Compound & Symmetry & Case & Method & Remark & Result \\
\hline
Sc$_2$ZrAlC & #123 & - & LAK & - & DOS within ~0.4 eV of E$_F$ 0.383 states/eV per atom \\
(10$\bar{1}$1) Hf$_2$CN$_4$ surface & #164 & 5.7 Å thick film & vdW-DF-C09 & - & E$_{surf}$ 1.2 J/m2 \\
MgPb$_2$SnSe$_4$ & #2 & Br$_{\mathrm{Se}}$ (next to 1 Mg, 3 Pb and 2 Sn), 1 out of 16 & LAK & doubtful: it includes the strain energy of another functional's geometry & ΔE$_{sub}$ 0.1 eV \\
(11$\bar{2}$0) BaIr surface & #166 & 8.7 Å thick film & HSEsol & doubtful & work function Φ 2.5 eV \\
Y$_3$PdZn$_2$ & #123 & - & MACE-MPA-0 (machine-learned potential) & - & ΔE$_f$ -0.5 eV atom⁻¹ \\
BaCuGa$_3$ & #107 & neutral V$_{\mathrm{Cu}}$, 25 atoms/cell & LDA & - & DOS within ~0.4 eV of E$_F$ 0.441 states/eV per atom \\
RhPt2Cu2Ni3 & C2/m & - & LDA & - & DOS within ~0.4 eV of E$_F$ 1.437 states/eV per atom \\
(010) LuH$_2$O$_2$Cl surface & #11 & 3.5 Å thick film & r²SCAN & - & E$_{surf}$ 0.4 J/m2 \\